{"compound": "Mo5Y", "space_group": "#123", "method": "HSE", "average DOS within approximately ±0.2 eV of the Fermi level [states/eV per atom]": 0.615}
{"compound": "AgBaGe2Zn", "space_group": "#119", "method": "BEEF-vdW", "average DOS within approximately ±0.2 eV of the Fermi level [states/eV per atom]": 0.306}
{"compound": "HfTiAu2", "space_group": "P4mm", "system": "at 5 GPa", "method": "r2SCAN+SOC", "average DOS within approximately ±0.2 eV of the Fermi level [states/eV per atom]": 0.479, "Fermi velocity averaged over the Fermi surface [10⁵ m/s]": 4.543}
{"compound": "Bi4Se2S", "space_group": "R-3m", "method": "rVV10", "average DOS within approximately ±0.2 eV of the Fermi level [states/eV per atom]": 0.128, "isotropic shear modulus μ (Hill approximation) [GPa]": 18.23, "isotropic Young's modulus in the Voigt–Reuss–Hill (VRH) scheme [GPa]": 47.39, "second-order elastic constant C11 [GPa]": 74.50, "second-order elastic constant C12 [GPa]": 30.99, "second-order elastic constant C13 [GPa]": 28.51}
{"compound": "CdCs2HgSb2", "space_group": "#187", "system": "fixed Rb2CdHgSb2 cell", "method": "mBEEF", "average DOS within approximately ±0.2 eV of the Fermi level [states/eV per atom]": 0.039}
{"compound": "CdZnPb2Sb4", "space_group": "I-4", "method": "HSE", "average DOS within approximately ±0.2 eV of the Fermi level [states/eV per atom]": 0.032}
{"compound": "LuPd2Si2", "space_group": "#139", "method": "GGA-PBEsol", "average DOS within approximately ±0.2 eV of the Fermi level [states/eV per atom]": 0.493, "direction-averaged Drude plasma frequency [eV]": 5.504, "ħω_p,ab [eV]": 4.661, "c-axis Drude plasma frequency [eV]": 6.887, "orientation-averaged ρλ product [10⁻¹⁶ Ω m²]": 10.69, "resistivity–mean free path product in the basal plane [10⁻¹⁶ Ω m²]": 13.89}
{"compound": "PtCu3", "space_group": "R-3m", "system": "on the lattice of PtNi3", "method": "HSE12s", "average DOS within approximately ±0.2 eV of the Fermi level [states/eV per atom]": 0.245, "Fermi velocity averaged over the Fermi surface [10⁵ m/s]": 11.78}